* low-density non-crystalline InGaZnO4 (mass density 5.53 g/cm³), In atom (bonded to 5 O at 2.05 to 2.16 Å), defect-free quenched configuration #6: LAK on r²SCAN geometries (remark: such values missed their lab check, which had only other elements; a learned potential made the glass; the sign means little, as η is near 1) quadrupole coupling C_Q of ¹¹⁵In 119 MHz